MgCd5Zn4Sn2 (space group I4/mmm, #139) by DFT (r2SCAN) (remark: doubtful: the cell and its end members may not have kept one structure) → mixing energy relative to Mg3Zn2Sn and Cd3Zn2Sn in the P4/mmm structure -3.369 meV atom⁻¹